First-principles data

## ordered Hf0.5Zr0.5Ge (010) (Pmc21, No. 26), 10.7 Å thick film
HSE06 results
electron work function: 3.81 eV

## LaRhPdSi2 (I-4m2, No. 119), neutral Rh(Si) defect, 25 atoms/cell
r²SCAN results
average outward displacement of the defect's nearest neighbors: 0.112 Å
largest atomic shift in the host crystal: 0.173 Å

## Ag7AuAl6 (Amm2, No. 38)
mBEEF results
density of electronic states g(E) within roughly 0.4 eV on either side of the Fermi level: 0.239 states/eV per atom

## Ca2NbN3 (001) (C2/c, No. 15), 7.9 Å thick film
LDA results
remark: doubtful: it includes the strain energy of another functional's geometry
surface energy γ: 1.72 J m⁻²

## Ni6GaAl5 (Cmmm), neutral Al vacancy (site 2 of 3), 36-atom cell, from the pure elements
optPBE-vdW results
remark: doubtful: it includes the strain energy of another functional's geometry
E_f: 1.97 eV

## CsAuSe3 (001) (C2/c, No. 15), 10.6 Å thick film
BLYP results
ionization potential (IP): 4.43 eV

## MgZn2-type BaMg2
vdW-DF3-opt2 results
density of electronic states g(E) within roughly 0.4 eV on either side of the Fermi level: 0.856 states/eV per atom

## Co2PdNi4 (R-3m)
EAM (force field) results
remark: without LO-TO splitting
highest phonon wavenumber at q = 0 (without LO–TO splitting): 308 cm-1

## Na5CuAs2 (C2/m, No. 12)
PBEsol results
a-axis length: 8.693 Å
b lattice parameter: 5.021 Å
unit-cell parameter c: 8.682 Å
density: 3.053 g/cm3
average nearest-neighbor distance: 2.747 Å
mean bond length at the Cu site for 2-fold coordination: 2.284 Å

## D022 MoNi3 (100) (I4/mmm, No. 139), 7.1 Å thick film
HSE06 results
remark: doubtful: it includes the strain energy of another functional's geometry
surface energy γ: 2.70 J m⁻²

## VNiGa (P63/mmc, No. 194)
rMS-RPBEl results
remark: doubtful: it includes the strain energy of another functional's geometry
ΔE_f: -0.33 eV atom⁻¹

## Fe3Co8Ga5 (R-3m, No. 166), neutral V(Fe) defect (site 1 of 2), 48 atoms/cell
r²SCAN results
average outward displacement of the defect's nearest neighbors: -0.005 Å
largest atomic shift in the host crystal: 0.025 Å

## indium(III) telluride (10-11) (R-3c, No. 167), 6.1 Å thick film
HSEsol results
remark: doubtful: this k-mesh is coarse for a metal
electron affinity χ: 4.54 eV

## MnGa2O4 (C2/m), (010) surface, 7.5 Å film
HSE06 results
remark: not the ground state
net magnetic moment μ: 0.71 μ_B/atom

## ilmenite-type ZnGeO3 (R-3)
r2SCAN+D3(BJ) results
theoretical direct gap E_g,dir: 3.436 eV

## Ba2SrS3 (10-10) (P-3m1, No. 164), 3.8 Å thick film
HSE06 results
surface energy γ: 0.73 J m⁻²

## ZnSe (R3m), (11-20) surface, 4.0 Å film
LDA results
ionization potential (IP): 6.31 eV
measured: ZnSe (F-43m): ionisation energy = 6.7 eV (approximate)

## ordered Mg0.125Zn0.875O (C2, No. 5), neutral V(Zn) defect (site 1 of 4), pure-element reservoirs, 32-atom supercell
PBEsol results
E_f: 5.68 eV

## Nb5Si3 (P63/mcm), Pb substituting for Si, 1 in 12
PBEsol results
substitution energy E_sub: 2.95 eV

## PdAuAgIn (I-4m2, No. 119)
HSE06 results
ΔE_f: -0.35 eV atom⁻¹

## KTaO3 (Pm-3m), Se substituting for O, 1 in 24
r²SCAN results
substitution energy E_sub: 5.91 eV

## titanium monosulfide (P-6m2, No. 187), Au(Ti) defect, 1 of 18 replaced
r2SCAN+rVV10+SOC results
remark: doubtful: it includes the strain energy of another functional's geometry
substitution energy E_sub: 4.79 eV

## Ta3WRu2 (Imma), (001) surface, 13.4 Å film
r²SCAN results
average nearest-neighbor distance: 2.688 Å
z_max − z_min of the slab's atomic positions: 11.24 Å
minimum atomic pair distance r_min: 2.561 Å

## Y4CuIn (P21/m, No. 11)
PBEsol results
density of electronic states g(E) within roughly 0.4 eV on either side of the Fermi level: 1.042 states/eV per atom

## CoCrP2 (010) (Pmc21, No. 26), 11.5 Å thick film
PBEsol+DMFT results
largest paramagnetic-state d-shell local moment at long times: 0.805 μ_B
largest instantaneous d-electron local moment: 2.101 μ_B
effective mass enhancement: 1.733

## YAgSe2 (001) (P212121, No. 19), 13.6 Å thick film
PBEsol results
ionization potential (IP): 5.76 eV

## SbAs3Se8 (Cm, No. 8)
rev-vdW-DF2 results
remark: doubtful
electron band mass: 0.27 m₀

## Sc3Ti3Zn7 (R3m, No. 160)
PBEsol results
mean atomic volume: 16.1 Å³/atom

## stannite Cu2ZnSiTe4 (I-42m, No. 121), Sc(Zn) defect, 1 of 5 replaced
LDA results
remark: doubtful: it includes the strain energy of another functional's geometry
substitution energy E_sub: -0.69 eV

## Ru5Pt4 (001) (I4/mmm, No. 139), 7.6 Å thick film
HSE06 results
theoretical electronic band gap: 0.00 eV

## AlB2-type yttrium diboride, Gd(Y) defect, 1 of 18 replaced
r²SCAN results
density of electronic states g(E) within roughly 0.4 eV on either side of the Fermi level: 0.301 states/eV per atom
DOS spin polarization near E_F: -0.59 %
net spin magnetisation per cell: 7.518 μ_B
maximum spin magnetic moment on a single atom: 7.089 μ_B

## Mn3Co (Fm-3m), Fe substituting for Mn (next to 8 Mn), 1 in 24
PBEsol+DMFT results
largest paramagnetic-state d-shell local moment at long times: 2.440 μ_B
largest instantaneous d-electron local moment: 2.949 μ_B